Calculated properties

SevenNet-l3i5 (machine-learned potential) predicts that Rb2SeBr4 (I4/mmm) has a stiffness matrix element C44 of 3.33 GPa, a ν_VRH of 0.262, a polycrystalline longitudinal sound velocity of 1.905 km s⁻¹, a polycrystalline transverse sound velocity of 1.083 km s⁻¹ and a Debye characteristic temperature from elastic data of 103.5 K.
PET-OMAD-S (machine-learned potential) gives BaAgGe3 (I4mm) a stiffness matrix element C44 of 35.62 GPa, a ν_VRH of 0.308, a polycrystalline longitudinal sound velocity of 3.728 km s⁻¹, a polycrystalline transverse sound velocity of 1.963 km s⁻¹ and a Debye characteristic temperature from elastic data of 231.9 K.
rigid-ion Morse (force field) gives Sr3Ti2ZrO9 (P-3m1) a stiffness matrix element C44 of 88.12 GPa, a ν_VRH of 0.270, a polycrystalline longitudinal sound velocity of 7.558 km s⁻¹, a polycrystalline transverse sound velocity of 4.241 km s⁻¹ and a Debye characteristic temperature from elastic data of 600.8 K.
PET-MAD-S 1.6 (machine-learned potential) predicts that rhombohedral SnZrCl6 (R-3) has a stiffness matrix element C44 of 17.28 GPa, a ν_VRH of 0.241, a polycrystalline longitudinal sound velocity of 3.265 km s⁻¹, a polycrystalline transverse sound velocity of 1.908 km s⁻¹ and a Debye characteristic temperature from elastic data of 207.4 K.
PET-MAD-S 1.6 (machine-learned potential) gives trigonal CaSn2 (P-3m1) a stiffness matrix element C44 of 28.01 GPa, a ν_VRH of 0.258, a polycrystalline longitudinal sound velocity of 3.854 km s⁻¹, a polycrystalline transverse sound velocity of 2.202 km s⁻¹ and a Debye characteristic temperature from elastic data of 234.4 K.
PET-OMat-S (machine-learned potential) gives hexagonal MgCuAl (P-62m) a stiffness matrix element C44 of 39.05 GPa, a ν_VRH of 0.319, a polycrystalline longitudinal sound velocity of 5.514 km s⁻¹, a polycrystalline transverse sound velocity of 2.842 km s⁻¹ and a Debye characteristic temperature from elastic data of 372.8 K.
DFT-PBEsol predicts that trigonal In4Ga2Sb5As (P3m1) has a stiffness matrix element C44 of 20.66 GPa, a ν_VRH of 0.290, a Vickers hardness predicted by an empirical model of 3.446 GPa, a polycrystalline longitudinal sound velocity of 3.699 km s⁻¹, a polycrystalline transverse sound velocity of 2.013 km s⁻¹ and a Debye characteristic temperature from elastic data of 211.7 K.
PET-OMAD-S (machine-learned potential) predicts that tetragonal Zr3Pd4Bi4 (I-42m) has a stiffness matrix element C44 of 31.84 GPa, a maximum zone-centre phonon frequency ω_max of the modelled cell of 196.6 1/cm, a ν_VRH of 0.347, a polycrystalline longitudinal sound velocity of 3.679 km s⁻¹, a polycrystalline transverse sound velocity of 1.779 km s⁻¹ and a Debye characteristic temperature from elastic data of 206.9 K.
SevenNet-0 (machine-learned potential) predicts that rhombohedral BaLaTe2 (R-3m) has a stiffness matrix element C44 of 22.96 GPa, a ν_VRH of 0.341, a polycrystalline longitudinal sound velocity of 3.136 km s⁻¹, a polycrystalline transverse sound velocity of 1.540 km s⁻¹ and a Debye characteristic temperature from elastic data of 151.4 K.
DFT-PBEsol predicts that trigonal Cd5SnS5Te (P3m1) has a stiffness matrix element C44 of 5.55 GPa, a ν_VRH of 0.415, a polycrystalline longitudinal sound velocity of 3.794 km s⁻¹, a polycrystalline transverse sound velocity of 1.442 km s⁻¹ and a Debye characteristic temperature from elastic data of 174.4 K.
Stillinger-Weber (force field) gives HgZn7S6Te2 (P3m1) a stiffness matrix element C44 of 25.70 GPa, a ν_VRH of 0.346, a polycrystalline longitudinal sound velocity of 5.411 km s⁻¹, a polycrystalline transverse sound velocity of 2.622 km s⁻¹ and a Debye characteristic temperature from elastic data of 309.6 K.
MACE-MPA-0 (machine-learned potential) gives trigonal W2AgCuAl8 (P312) a stiffness matrix element C44 of 71.69 GPa, a ν_VRH of 0.330, a polycrystalline longitudinal sound velocity of 5.398 km s⁻¹, a polycrystalline transverse sound velocity of 2.721 km s⁻¹ and a Debye characteristic temperature from elastic data of 367.1 K.
PET-MAD-S 1.6+D3(BJ) (machine-learned potential) predicts that Na2LiAs (P63/mmc) has a stiffness matrix element C44 of 19.23 GPa, a ν_VRH of 0.166, a polycrystalline longitudinal sound velocity of 4.835 km s⁻¹, a polycrystalline transverse sound velocity of 3.060 km s⁻¹ and a Debye characteristic temperature from elastic data of 364.6 K.
PET-OMAD-S (machine-learned potential) predicts that tetragonal PtPdPb4 (P4/mmm) has a stiffness matrix element C44 of 10.76 GPa, a ν_VRH of 0.384, a polycrystalline longitudinal sound velocity of 2.594 km s⁻¹, a polycrystalline transverse sound velocity of 1.125 km s⁻¹ and a Debye characteristic temperature from elastic data of 129.2 K.
MACE-MPA-0 (machine-learned potential) predicts that SrLuZn2Si2 (P-3m1) has a stiffness matrix element C44 of 42.08 GPa, a ν_VRH of 0.223, a polycrystalline longitudinal sound velocity of 4.583 km s⁻¹, a polycrystalline transverse sound velocity of 2.736 km s⁻¹ and a Debye characteristic temperature from elastic data of 326.4 K.
SevenNet-0 (machine-learned potential) predicts that tetragonal BaMgAlSn2 (I-4m2) has a stiffness matrix element C44 of 9.63 GPa, a ν_VRH of 0.378, a polycrystalline longitudinal sound velocity of 2.877 km s⁻¹, a polycrystalline transverse sound velocity of 1.274 km s⁻¹ and a Debye characteristic temperature from elastic data of 139.2 K.
SevenNet-l3i5 (machine-learned potential) gives rhombohedral Ge9C (R3m) a stiffness matrix element C44 of 26.28 GPa, a ν_VRH of 0.329, a Vickers hardness predicted by an empirical model of 3.855 GPa, a polycrystalline longitudinal sound velocity of 4.407 km s⁻¹, a polycrystalline transverse sound velocity of 2.223 km s⁻¹ and a Debye characteristic temperature from elastic data of 267.3 K.
PET-OMat-S (machine-learned potential) predicts that tetragonal Y3Ru2Pt (P4/mmm) has a stiffness matrix element C44 of 34.94 GPa, a ν_VRH of 0.336, a polycrystalline longitudinal sound velocity of 4.262 km s⁻¹, a polycrystalline transverse sound velocity of 2.118 km s⁻¹ and a Debye characteristic temperature from elastic data of 259.7 K.
MACE-MPA-0 (machine-learned potential) gives tetragonal Li2NaAuO (P4/mmm) a stiffness matrix element C44 of 23.67 GPa, a ν_VRH of 0.254, a polycrystalline longitudinal sound velocity of 3.882 km s⁻¹, a polycrystalline transverse sound velocity of 2.229 km s⁻¹ and a Debye characteristic temperature from elastic data of 298.5 K.
SevenNet-l3i5 (machine-learned potential) predicts that trigonal KIrTe2 (P-3m1) has a stiffness matrix element C44 of 13.52 GPa, a ν_VRH of 0.317, a polycrystalline longitudinal sound velocity of 3.097 km s⁻¹, a polycrystalline transverse sound velocity of 1.603 km s⁻¹ and a Debye characteristic temperature from elastic data of 174.0 K.
PET-OMat-S (machine-learned potential) predicts that tetragonal WNi3Zn2 (P4/mmm) has a stiffness matrix element C44 of 116.6 GPa, a ν_VRH of 0.306, a polycrystalline longitudinal sound velocity of 5.037 km s⁻¹, a polycrystalline transverse sound velocity of 2.663 km s⁻¹ and a Debye characteristic temperature from elastic data of 381.9 K.
SevenNet-0+D3(BJ) (machine-learned potential) predicts that rhombohedral Li4BaAs2 (R-3m) has a stiffness matrix element C44 of 17.51 GPa, a ν_VRH of 0.243, a polycrystalline longitudinal sound velocity of 4.324 km s⁻¹, a polycrystalline transverse sound velocity of 2.518 km s⁻¹ and a Debye characteristic temperature from elastic data of 307.9 K.
MACE-MPA-0 (machine-learned potential) predicts that Ti3Ir2NiGa3 (P-62m) has a stiffness matrix element C44 of 76.36 GPa, a ν_VRH of 0.307, a polycrystalline longitudinal sound velocity of 4.829 km s⁻¹, a polycrystalline transverse sound velocity of 2.548 km s⁻¹ and a Debye characteristic temperature from elastic data of 345.9 K.
rev-vdW-DF2 gives tetragonal CdIn2SnAs4 (I-42m) a stiffness matrix element C44 of 30.37 GPa, a ν_VRH of 0.297, a polycrystalline longitudinal sound velocity of 3.838 km s⁻¹, a polycrystalline transverse sound velocity of 2.061 km s⁻¹ and a Debye characteristic temperature from elastic data of 221.3 K.